Crystal & System & Theory & Remark & Result \\
\hline
Ru(Me-amd)(CO)2 adsorbed on Ru(10-11) & Me-amd: N,N'-dimethylacetamidinate & optB88-vdW//rev-vdW-DF2 & the same calculation in rev-vdW-DF2 missed its lab check & formation energy relative to Ru(s), CH$_{4}$(g), NH$_{3}$(g), H$_{2}$O(g) and H$_{2}$(g) 4.36 eV \\
interstitial H atom in the vicinity of the a-HfO$_{2}$/a-InGaZn$_{4}$O$_{7}$ interface & 3.9 Å from interface 2 in a-InGaZn$_{4}$O$_{7}$, bonded to 1 O for q = +1 and to 2 Zn for q = -1, E$_{F}$ at the VBM of a-InGaZn$_{4}$O$_{7}$, relative to H$_{2}$ molecules & HISS & one site in one model; not checked against measurements & ΔE$_{f}$, charge state +1 -3.82 eV; ΔE$_{f}$, charge state -1 4.39 eV \\
CH$_{3}$CCH$_{2}$ on Ni-terminated δ-Ni$_{2}$Si(100), indexed with b < a < c & - & optB88-vdW//rev-vdW-DF2 & the same calculation in rev-vdW-DF2 missed its lab check & ΔE$_{form}$ (ref. CH$_{4}$(g) and H$_{2}$(g)) 2.31 eV \\
nitrogen incorporated in place of oxygen in an amorphous In-Ga-O network (In-to-Ga ratio of 1 to 5) & O position with first-shell Ga at 1.84, 1.90, 1.98 Å in the undefected host, E$_{F}$ at the CB minimum, (1/2)N$_{2}$ and (1/2)O$_{2}$ as energy references & HISS & a learned potential made the glass; not checked against measurements, and a related check on crystals missed; one site in one model; includes a lasting rearrangement of the glass & ΔE$_{f}$ (charge -1) 3.31 eV \\
cyclo[CH$_{2}$CH$_{2}$CHCHCH](ads) on Mo(111) & - & RPBE//rev-vdW-DF2 & the same calculation in rev-vdW-DF2 missed its lab check & ΔE$_{form}$ (ref. CH$_{4}$(g) and H$_{2}$(g)) 5.31 eV \\
CHCH$_{2}$OH adsorbate on Ir(111) & - & rev-vdW-DF2 & this method missed its lab check & E$_{form}$ (ref. CH$_{4}$(g), H$_{2}$O(g), H$_{2}$(g)) 1.53 eV \\
a-In-Ga-Zn-O (In:Ga:Zn = 1:3:2) containing an Cl_i defect & at a site where it rests at charge -1 as a chloride ion, with Cl bonded to Zn at 2.52 Å, Ga at 2.59 Å, Ga at 2.64 Å, In at 2.93 Å, Fermi level at the conduction band minimum, against ½Cl2 & HSE06 (relaxed in HSE06) & a learned potential made the glass; not checked against measurements; one site in one model; includes a lasting rearrangement of the glass & ΔE$_{f}$ (charge -1) -1.32 eV \\
substitutional C at the Si site near the interface between SiO$_{2}$ and the polar faces of 4H-SiC & 6.4 Å into the 4H-SiC from interface 2, the C face, (000-1), of 4H-SiC against SiO2, at a site bonded to 4 C, Fermi level at the VBM of 4H-SiC, against graphite and Si & hybrid DFT (HSE06) & one site in one model; not checked against measurements & ΔE$_{f}$, charge state 0 3.79 eV \\
Al(CH3)2Cp adsorbed on Al-terminated RuAl(100) & - & r²SCAN+rVV10//rev-vdW-DF2 & the same calculation in rev-vdW-DF2 missed its lab check & formation energy (against Al(CH3)2Cp(g)) -1.59 eV; E$_{f}$ [reference phases: Al(s), CH$_{4}$(g), H$_{2}$(g)] 6.30 eV \\
Cl_O defect in amorphous InGaZnO$_{4}$ with a low mass density of 5.53 g cm⁻³ & O site with original O–In bond lengths of 2.14, 2.18, 2.25 and 2.26 Å, E$_{F}$ at the CBM, referenced to ½Cl$_{2}$ and ½O$_{2}$ & HISS & a learned potential made the glass; not checked against measurements; one site in one model; the ion has left its site, so it's more like an interstitial near a neutral vacancy & ΔE$_{f}$ (charge -1) 1.68 eV \\
interstitial H near the interface of pseudomorphic Al0.5Ga0.5N on GaN(0001) & 2.4 Å into the Al0.5Ga0.5N from interface 1, the Ga face, (0001), of GaN against Al0.5Ga0.5N, bonded to 1 N at charge +1, bonded to 2 Al + 1 Ga at charge -1, Fermi level at the VBM of GaN, against H2 molecules & DFT (r2SCAN) & one site in one model; not checked against measurements & ΔE$_{f}$, charge state 0 2.91 eV; ΔE$_{f}$, charge state -1 4.30 eV \\
molecular N$_{2}$ interstitial defect in amorphous GaZnO (Ga/Zn = 5/1) & for E$_{F}$ at the CB minimum and a reservoir of N$_{2}$ gas, at the edge of a void where it settles at charge 0 as undissociated N$_{2}$, one N having zero metal coordination and its partner attached to Zn at 2.44 Å & DD-PBE0 & a learned potential made the glass; not checked against measurements; without dispersion; one site in one model & ΔE$_{f}$ (charge 0) 1.97 eV \\
N vacancy close to the interface between SiO$_{2}$ and the underlying Si$_{3}$N$_{4}$ & d = 2.4 Å into a-Si$_{3}$N$_{4}$ from interface 2, 3 Si nearest neighbors, E$_{F}$ − E$_{V}$(a-Si$_{3}$N$_{4}$) = 0, N$_{2}$-molecule chemical potential & HISS & one site in one model; not checked against measurements & ΔE$_{f}$, charge state +1 2.73 eV; ΔE$_{f}$, charge state 0 5.67 eV; ΔE$_{f}$, charge state -1 8.94 eV \\
Cl-precovered Rh(111) (6.0 Cl per nm²) with adsorbed RhCl & 1.01 nm² surface supercell & rev-vdW-DF2 & this method missed its lab check on clean surfaces; an adsorbed state may be short-lived & E$_{f}$ [reference phases: Rh(s), HCl(g), H$_{2}$(g)] 1.02 eV; change in adsorption energy relative to the clean surface (positive = weaker binding) 0.78 eV \\
single N-for-O substitution in an amorphous oxide with cation composition In:Ga:Zn = 3:1:2 & replacing O that had bonds to Zn (1.93 and 2.22 Å) and In (2.17 and 2.26 Å), n-type limit (E$_{F}$ at CBM), ½N$_{2}$ and ½O$_{2}$ reservoirs & hybrid DFT (HSE06) & a learned potential made the glass; not checked against measurements, and a related check on crystals missed; a single hole may be bound too weakly; one site in one model & ΔE$_{f}$ (charge 0) 4.79 eV \\
single N-for-O substitution in an amorphous oxide with cation composition In:Ga:Zn = 2:3:1 & E$_{F}$ = E$_{CBM}$, chemical potentials from ½N$_{2}$ and ½O$_{2}$, O site with bonds of 1.91 Å to Ga, 1.95 and 1.98 Å to Zn and 2.20 Å to In before substitution & HSE06 (relaxed in HSE06) & a learned potential made the glass; not checked against measurements, and a related check on crystals missed; one site in one model; includes a lasting rearrangement of the glass & ΔE$_{f}$ (charge +1) 5.57 eV \\
MoI2 adsorbed on Mo/Si-terminated tetragonal MoSi2(110) & - & rev-vdW-DF2 & this method missed its lab check & E$_{f}$ [reference phases: Mo(s), HI(g), H$_{2}$(g)] -2.88 eV \\
AlClF adsorbed on Al/Ni-terminated NiAl(110) & - & rev-vdW-DF2 & this method missed its lab check & formation energy (reference phases: Al(s), HCl(g), HF(g), H$_{2}$(g)) -3.72 eV \\
fluorine incorporated in place of oxygen in an amorphous In-Zn-O network (In-to-Zn ratio of 1 to 5) & n-type limit (E$_{F}$ at the CBM), ½F$_{2}$ and ½O$_{2}$ reservoirs, O site with pre-defect bonds Zn–O 2.02, 2.04, 2.05 Å and In–O 2.30 Å & DD-PBE0 & a learned potential made the glass; not checked against measurements; one site in one model; the ion has left its site, so it's more like an interstitial near a neutral vacancy & ΔE$_{f}$ (charge -1) 0.10 eV \\
atomic Al adsorbed on Al-terminated θ-CuAl2(001) precovered with 2.7 dmap per nm² & 1.83 nm² cell, dmap: 1-dimethylamino-2-propoxide & rev-vdW-DF2 & this method missed its lab check on clean surfaces; the surface itself rearranges; the search may have missed a lower arrangement of the layer & formation energy referenced to solid Al 0.30 eV \\
Ti(NH2)(HI)I2 adsorbed on N/Ti-terminated TiN(100) & - & rev-vdW-DF2 & this method missed its lab check; a bond is so stretched that an adsorbate may be little more than its pieces; some starts fell apart, so it may be short-lived & formation energy (reference phases: Ti(s), HI(g), NH$_{3}$(g), H$_{2}$(g)) -5.77 eV \\
surface-bound Rh(CH$_{3}$C(CH$_{2}$)CH$_{3}$)(PF$_{3}$)$_{2}$ on RhAl(110) with mixed aluminum–rhodium termination & - & RPBE//rev-vdW-DF2 & the same calculation in rev-vdW-DF2 missed its lab check; a bond is so stretched that an adsorbate may be little more than its pieces; some starts fell apart, so it may be short-lived & formation energy relative to Rh(s), CH$_{4}$(g), HF(g), PH$_{3}$(g) and H$_{2}$(g) 0.52 eV \\
O-vacancy defect near the Hf$_{0.5}$Zr$_{0.5}$O$_{2}$(100) (orthorhombic)/SiO$_{2}$ (amorphous) interface & 1.8 Å into the orthorhombic Hf0.5Zr0.5O2 from interface 2, at a site bonded to 1 Hf + 2 Zr, Fermi level at the VBM of orthorhombic Hf0.5Zr0.5O2, against O2 molecules & HISS & one site in one model; not checked against measurements & ΔE$_{f}$, charge state +1 2.11 eV; ΔE$_{f}$, charge state 0 6.79 eV; ΔE$_{f}$, charge state -1 12.58 eV; ΔE$_{f}$, charge state -2 18.31 eV \\
single Cl-for-O substitution in an amorphous oxide with cation composition In:Ga:Zn = 5:1:6 & site average, E$_{F}$ at the conduction-band edge, referenced to ½Cl$_{2}$ and ½O$_{2}$ & HISS & a learned potential made the glass; not checked against measurements; some sites trap no further electrons & ΔE$_{f}$ (charge +1) 1.75 eV \\
Ta((CH3)3CN)(N(CH3)2)3(NH3) adsorbed on N-terminated ε-TaN(10-11) & - & r²SCAN+rVV10//rev-vdW-DF2 & the same calculation in rev-vdW-DF2 missed its lab check & formation energy (reference phases: Ta(s), CH$_{4}$(g), NH$_{3}$(g), H$_{2}$(g)) 4.14 eV \\
an O vacancy in amorphous In-Ga-Zn oxide (In:Ga:Zn = 2:1:1) & mean over sites, Fermi level at the conduction band minimum, against ½O2 & DFT (r2SCAN) & a learned potential made the glass; not checked against measurements; some of its traps are shallow in r2SCAN, and may ionise in a larger cell & ΔE$_{f}$ (charge 0) 3.63 eV \\
single F-for-O substitution in an amorphous oxide with cation composition In:Ga:Zn = 2:1:3 & O position with first-shell Zn at 1.94, 1.97 Å and In at 2.12, 2.27 Å in the undefected host, E$_{F}$ at the CB minimum, (1/2)F$_{2}$ and (1/2)O$_{2}$ as energy references & HSE06 (relaxed in HSE06) & a learned potential made the glass; not checked against measurements; one site in one model & ΔE$_{f}$ (charge +1) -0.86 eV \\
Co(PF3)4 adsorbed on Si-terminated CoSi2(111) & - & rev-vdW-DF2 & this method missed its lab check; the surface itself rearranges & formation energy (reference phases: Co(s), HF(g), PH$_{3}$(g), H$_{2}$(g)) -7.63 eV \\
CH$_{3}$N/Al$_{3}$Sc(111) with mixed Al/Sc termination & - & rev-vdW-DF2 & this method missed its lab check & E$_{form}$ (ref. CH$_{4}$(g), NH$_{3}$(g), H$_{2}$(g)) -0.31 eV \\
Zr(cyclo[CCHCHCHCH])Cp adsorbed on Si-terminated ZrSi2(021) (axes c < a < b) & - & optB88-vdW//rev-vdW-DF2 & the same calculation in rev-vdW-DF2 missed its lab check & E$_{f}$ [reference phases: Zr(s), CH$_{4}$(g), H$_{2}$(g)] 7.27 eV \\
Al(CH$_{3}$)/γ-TiAl(110) (Al-terminated) & - & r²SCAN+rVV10//rev-vdW-DF2 & the same calculation in rev-vdW-DF2 missed its lab check; the slab's lower magnetic state isn't used & E$_{f}$ [reference phases: Al(s), CH$_{4}$(g), H$_{2}$(g)] -0.33 eV \\
SiHI adsorbed on Si-terminated TaSi2(10-12) & - & rev-vdW-DF2 & this method missed its lab check & E$_{form}$ (ref. SiH$_{4}$(g), HI(g), H$_{2}$(g)) -1.76 eV \\